Simulation summary

- HgTe [P3221], +1.2% shear strain between [11-20] and [0001]: r2SCAN meta-GGA frequency of the lowest Γ-point optical mode (negative values denote imaginary frequencies) 20.65 cm-1
- ζ-Nb₂O₅: MACE-MPA-0 (machine-learned potential) frequency of the lowest Γ-point optical mode (negative values denote imaginary frequencies) 73.50 cm-1